lone Mo adatom on an Ge-doped Mo(110) surface (1/4 of top-layer sites substituted) by r2SCAN+rVV10 (remark: the added element's arrangement is assumed) => shortest distance to an Mo atom at the most stable adsorption site 2.35 angstrom, vertical distance above the outermost atom of the clean surface, at the minimum-energy site 1.57 angstrom, QTAIM (Bader) charge at the minimum-energy site -0.02 e, adatom local spin magnetic moment, magnitude, by Hirshfeld analysis at the energetically most favorable site 0.00 Bohr magnetons